formula & symmetry & method & K_0 [GPa] \\
\hline
orthorhombic TiZn4 & Imma & r²SCAN & 107 \\
rhombohedral La2MgNiO6 & R-3 & r2SCAN+U & 168 \\